Simulation summary

| formula | space group | theory | calculated electronic band gap [eV] | measured |
|---|---|---|---|---|
| rhombohedral S | R-3 | OFR2 | 2.06 | S (orthorhombic, Fddd): band gap 2.6 eV |